## otherwise H-passivated Si(001)-2×1 surface with rebonded SB steps, reaction H2O(g) → OH* + H* (dissociative adsorption) at the two atoms of the upper terrace's last dimer (bare Si and bare Si), surface supercell of 4.73 nm²
transition-state theory on HSE06-D3(BJ)//r²SCAN+rVV10 with a CCSD(T) cluster correction results
remark: r2SCAN+rVV10 missed its lab check on barriers
log10(k/s⁻¹) from the adsorbed state at 800 °C: 11.7
log10(k/s⁻¹) from the adsorbed state at 1000 °C: 11.9

## amorphous SiO2 (4.1 OH/nm²), etch step (*O)2SiF2 + HF(g) + H2O(g) → (*O)SiF3 + *OH + H2O(g) (HF breaking the Si-O back bond, with H2O as the proton's relay), site with one Si atom initially bonded to two F (1.58, 1.58 Å) and two O (1.59, 1.61 Å), 1.45 nm² surface cell
transition-state theory on RPBE//r²SCAN+rVV10 results
remark: r2SCAN+rVV10 missed its lab check on barriers; one patch of a glass that a learned potential made; one site of one small amorphous model; the products lie above the transition state; the reference surface relaxed to a lower form; the surface is metastable, as it has a lower form
log10(k/s⁻¹) from the adsorbed state at 25 °C: -5.9
log10(k/s⁻¹) from the adsorbed state at 250 °C: 1.4
log10(k/s⁻¹) from the adsorbed state at 600 °C: 5.3

## otherwise H-passivated Si(110) surface, reaction SiH3CH3(g) → SiH2CH3* + H* (dissociative adsorption) at two bonded surface atoms (bare Ge and bare Ge), surface supercell of 1.25 nm²
transition-state theory on HSE06-D3(BJ)//r²SCAN+rVV10 with a CCSD(T) cluster correction results
remark: r2SCAN+rVV10 missed its lab check on barriers
log10(k/s⁻¹) from the adsorbed state at 800 °C: 8.3
log10(k/s⁻¹) from the adsorbed state at 1000 °C: 8.9

## β-Si3N4(0001) with 6.0 NH2 and 6.0 NH per nm², reaction N-SiCl3* + N2H4 → N-SiCl2(NHNH2)* + HCl (co-reactant's ligand exchange; following N-H* + SiCl4 → N-SiCl3* + HCl; the grafted Si is bonded to one NH of the surface), 1.50 nm² cell
transition-state theory on r²SCAN+rVV10 results
remark: this method missed its lab check on barriers; the products lie above the transition state
log10(k/s⁻¹) from the adsorbed state at 300 °C: 7.5
log10(k/s⁻¹) from the adsorbed state at 400 °C: 8.3